Computed values

Q: What does PBEsol on HSE06 geometries give for Nb on Zr's site next to Sc on Zr's site in monoclinic ZrO2 (P21/c) (charge -1, spin 1/2, about C1 symmetry, nucleus: O with 1 Nb at 2.13 Å and 3 Zr at 2.16 to 2.28 Å, 2.13 Å from the atom with the most spin)?
A: The isotropic ¹⁷O hyperfine coupling a is 1.94 MHz, the axial ¹⁷O hyperfine coupling b (A∥ = a + 2b) is -2.13 MHz and the net spin on the atom (in its Voronoi cell) is 0.023 electrons.

Task: estimate the DD-PBE0 on HSE06 geometries result for a hydrogen interstitial complexed with a substitutional niobium impurity at the hafnium site (H_{i}–Nb_{Hf}) in monoclinic HfO2 (P21/c) (charge -1, spin 1/2, about C1 symmetry, nucleus: O with 2 Hf at 2.02 to 2.11 Å and 1 Nb at 2.08 Å, 2.08 Å from the atom with the most spin).
Answer: isotropic ¹⁷O hyperfine coupling a 3.74 MHz, axial ¹⁷O hyperfine coupling b (A∥ = a + 2b) -3.96 MHz, quadrupole coupling eQVzz/h of ¹⁷O -1.22 MHz and net spin on the atom (in its Voronoi cell) 0.040 electrons

Task: estimate the DD-PBE0 on HSE06 geometries result for a substitutional zirconium impurity at the aluminum site complexed with a substitutional carbon impurity at the aluminum site (Zr_{Al}–C_{Al}) in α-Al2O3 (charge +1, spin 1/2, about C3 symmetry, nucleus: O with 1 C at 1.39 Å and 3 Al at 1.96 to 2.21 Å, 1.39 Å from the atom with the most spin, mean of 3 alike) (remark: this charge is never the stable one).
Answer: isotropic ¹⁷O hyperfine coupling a -36.4 MHz, axial ¹⁷O hyperfine coupling b (A∥ = a + 2b) -12.8 MHz, quadrupole coupling eQVzz/h of ¹⁷O -9.34 MHz and net spin on the atom (in its Voronoi cell) 0.064 electrons